{"compound": "B4 zinc(II) oxide", "system": "Mo_Zn, charge +2, spin 1, about C3v symmetry, nucleus: Zn with 4 O at 1.93 to 2.05 Å, 3.36 Å from the atom with the most spin, mean of 6 alike", "method": "r²SCAN on HSE06 geometries", "zinc-67 nuclear quadrupole coupling constant (NQCC) [MHz]": 19.7, "N↑ − N↓ in the atom's Voronoi cell [electrons]": 0.003}
{"compound": "indium gallium zinc oxide", "space_group": "No. 10", "system": "N_O–N_O pair, Ga and Zn ordered in rows, charge -1, spin 1/2, on the O site with 2 Ga and 2 Zn at a mean 2.03 Å and the O site with 2 Ga and 2 Zn at a mean 2.03 Å, about C1 symmetry, nucleus: Zn with 1 N at 1.98 Å and 3 O at 1.98 to 2.01 Å, 1.98 Å from the atom with the most spin", "method": "r²SCAN on HSE06 geometries", "zinc-67 nuclear quadrupole coupling constant (NQCC) [MHz]": -12.9, "N↑ − N↓ in the atom's Voronoi cell [electrons]": 0.006}